Q: What does DFT (r2SCAN) give for a (131) slab of WIr2 (space group Cmcm)?
A: The E_surf is 3.3 J/m^2.

Task: estimate the DFT (r2SCAN) result for a (101) slab of Ag16PbMg7Ge8O32 (space group I-4).
Answer: E_surf 0.7 J/m^2

Q: What does DFT (r2SCAN) give for the (001) surface of ZrCu (space group Cm)?
A: The E_surf is 1.6 J/m^2.

Task: estimate the DFT (r2SCAN) result for a (10-12) slab of GaTi4N3 (space group P6_3/mmc).
Answer: E_surf 2.1 J/m^2

Q: What does DFT (r2SCAN) give for a (011) slab of CoOs (space group Pmma)?
A: The E_surf is 2.7 J/m^2.

Task: estimate the DFT (r2SCAN) result for a (10-12) slab of C14 FeBe2 (space group P6_3/mmc).
Answer: E_surf 3.0 J/m^2

Q: What does DFT (r2SCAN) give for a (10-11) slab of CaGa2Sb2 (space group R-3m)?
A: The E_surf is 0.7 J/m^2.

Task: estimate the DFT (r2SCAN) result for a (011) slab of double perovskite Ca2CrWO6.
Answer: E_surf 1.3 J/m^2

Task: estimate the DFT-PBEsol result for the (101) surface of Sc2TiIr5B2 (space group P4/mbm).
Answer: E_surf 2.7 J/m^2

Q: What does DFT (r2SCAN) give for a (11-1) slab of Cs12BiHg12Sb11Se36 (space group Cm)?
A: The E_surf is 0.1 J/m^2.

Task: estimate the DFT (r2SCAN) result for the (001) surface of Li2PbGeS4 (space group I-42m).
Answer: E_surf 0.5 J/m^2

Task: estimate the DFT (r2SCAN) result for a (112) slab of HoNiGa2 (space group Cmcm) (no spin).
Answer: E_surf 1.4 J/m^2